Calculated properties

Q: What does r2SCAN+rVV10 give for La₈Ge₃Te₄S [R-3m, #166]?
A: The real part of the dielectric function at 633 nm is 6.0 and the imaginary relative permittivity (2nk) at 633 nm is 7.1.

Q: What does r2SCAN meta-GGA give for YScRu4 [F-43m]?
A: The real part of the dielectric function at 633 nm is -28 and the imaginary relative permittivity (2nk) at 633 nm is 53.

Q: What does r2SCAN meta-GGA give for LaPt₄Zn₂Al [R-3m, #166]?
A: The real part of the dielectric function at 633 nm is -10 and the imaginary relative permittivity (2nk) at 633 nm is 19.

Task: estimate the r2SCAN+rVV10 result for Ca₆Bi₂NS [Fm-3m, #225].
Answer: real part of the dielectric function at 633 nm 7.4 and imaginary relative permittivity (2nk) at 633 nm 0.64

Q: What does r2SCAN meta-GGA give for Au₂ZnGa₂ [P-3m1, #164]?
A: The real part of the dielectric function at 633 nm is -3.3 and the imaginary relative permittivity (2nk) at 633 nm is 32.

Task: estimate the r2SCAN meta-GGA result for CuNbSe₂ [P2₁/m, #11].
Answer: real part of the dielectric function at 633 nm 10 and imaginary relative permittivity (2nk) at 633 nm 7.0

Q: What does r2SCAN meta-GGA give for Y3Mg11 [Immm]?
A: The real part of the dielectric function at 633 nm is -5.0 and the imaginary relative permittivity (2nk) at 633 nm is 18.

Q: What does r2SCAN meta-GGA give for Sc2Pt3Cu3 [Pmmm]?
A: The real part of the dielectric function at 633 nm is 1.7 and the imaginary relative permittivity (2nk) at 633 nm is 26.

Task: estimate the r2SCAN meta-GGA result for ZrNb₅ [Cmmm, #65].
Answer: real part of the dielectric function at 633 nm -5.2 and imaginary relative permittivity (2nk) at 633 nm 16

Task: estimate the r2SCAN meta-GGA result for YHfPt [P4/nmm, #129].
Answer: real part of the dielectric function at 633 nm -0.87 and imaginary relative permittivity (2nk) at 633 nm 19

Task: estimate the r2SCAN meta-GGA result for Ba2Mg6AgGa [R-3m].
Answer: real part of the dielectric function at 633 nm -8.1 and imaginary relative permittivity (2nk) at 633 nm 23

Task: estimate the r2SCAN meta-GGA result for Pt₉CuSn₂ [P4/mmm, #123].
Answer: real part of the dielectric function at 633 nm -6.5 and imaginary relative permittivity (2nk) at 633 nm 38

Task: estimate the r2SCAN meta-GGA result for LaCu₂Ge₂ [P4/nmm, #129].
Answer: real part of the dielectric function at 633 nm 0.95 and imaginary relative permittivity (2nk) at 633 nm 17

Task: estimate the r2SCAN meta-GGA result for CaNi4GeP2 [P4/mmm].
Answer: real part of the dielectric function at 633 nm -1.7 and imaginary relative permittivity (2nk) at 633 nm 13

Q: What does r2SCAN meta-GGA give for Sr2Pd4Sb3P [P-4m2]?
A: The real part of the dielectric function at 633 nm is -7.3 and the imaginary relative permittivity (2nk) at 633 nm is 8.1.

Task: estimate the r2SCAN meta-GGA result for Cu₃AuIn [Imma, #74].
Answer: real part of the dielectric function at 633 nm -10 and imaginary relative permittivity (2nk) at 633 nm 11

Q: What does r2SCAN meta-GGA give for Nb4AlC3 [P63/mmc]?
A: The real part of the dielectric function at 633 nm is 12 and the imaginary relative permittivity (2nk) at 633 nm is 36.

Task: estimate the r2SCAN meta-GGA result for Sc₂CrAl₃ [P6₃/mmc, #194].
Answer: real part of the dielectric function at 633 nm -0.47 and imaginary relative permittivity (2nk) at 633 nm 22

Task: estimate the r2SCAN meta-GGA result for Mg₂Au [Pnma, #62].
Answer: real part of the dielectric function at 633 nm -21 and imaginary relative permittivity (2nk) at 633 nm 13

Q: What does r2SCAN meta-GGA give for Cu₄AgAu [F-43m, #216]?
A: The real part of the dielectric function at 633 nm is -8.5 and the imaginary relative permittivity (2nk) at 633 nm is 15.

Q: What does r2SCAN meta-GGA give for TiCu2Zn [Fm-3m]?
A: The real part of the dielectric function at 633 nm is 1.4 and the imaginary relative permittivity (2nk) at 633 nm is 12.

Task: estimate the r2SCAN meta-GGA result for SrAg2Al2 [P4/nmm].
Answer: real part of the dielectric function at 633 nm -15 and imaginary relative permittivity (2nk) at 633 nm 13

Task: estimate the r2SCAN meta-GGA result for Zr₃C₂N [I4/mmm, #139].
Answer: real part of the dielectric function at 633 nm 4.3 and imaginary relative permittivity (2nk) at 633 nm 7.0

Q: What does r2SCAN meta-GGA give for BaLaN₄ [C2, #5]?
A: The real part of the dielectric function at 633 nm is -2.3 and the imaginary relative permittivity (2nk) at 633 nm is 1.1.